- PbSrSn₂O₆ (Fm3̄m): DFT-PBE (remark: doubtful) m_h* (harmonic average over directions) 1.218 m₀
- carbon, atomically thin sheet, +2% uniaxial strain in its plane, at right angles to a shortest lattice vector: DFT-PBE (remark: without LO-TO splitting) highest-frequency Γ mode without LO–TO splitting 1524 1/cm
- LaTiO₂S (P4/mmm), at 4 GPa: DFT (r2SCAN) electronic density of states near the Fermi level (within about 0.2 eV) 0.359 states/eV per atom
- PdAuSn₆Bi₂ (C2): MACE-MPA-0 (machine-learned potential) formation energy -0.13 eV atom⁻¹
- moissanite-6H (carborundum), started as P63mc (form 2): DFT (r2SCAN) computed band gap 2.40 eV [measured: band gap 3.02 eV (6H, indirect)]
- BaTaO₃ (Pm3̄m): DFT (LDA) incompressibility 211 GPa
- TaNbN2 (Cm): DFT-PBE electronic density of states near the Fermi level (within about 0.4 eV) 0.090 states/eV per atom, energy difference ΔE with respect to the Imm2 ordered configuration -0.592 meV per atom
- TiSi₃O₈ (P2/m): DFT-PBE average distance from the Ti site to its 6 nearest neighbors 1.945 Å